Q: What does DFT (r2SCAN) give for copper tantalum telluride (No. 215)?
A: The average volume per atom is 26.5 Å³/atom.